Calculated properties

Nb5Ta2Ti (I4/mmm); PET-OMat-S (machine-learned potential); bulk modulus: 164 GPa
CrNb2V3 (Cmmm); PET-OMat-S (machine-learned potential); bulk modulus: 173 GPa
GeLiNbOs (F-43m); DFT-LDA; bulk modulus: 207 GPa
ordered Mo0.375W0.625 (Pmm2); PET-OMAD-S (machine-learned potential); bulk modulus: 287 GPa
SnZrBr6 (R-3); AM05; bulk modulus: 11 GPa
LiCaCoH6 (F-43m); GGA-PBEsol; bulk modulus: 50 GPa
In2N4ScY (P-42m); PET-MAD-S 1.6 (machine-learned potential); bulk modulus: 127 GPa
ordered ZnSe0.4Te0.6 (R3m); PET-OMAD-S+D3(BJ) (machine-learned potential); bulk modulus: 59 GPa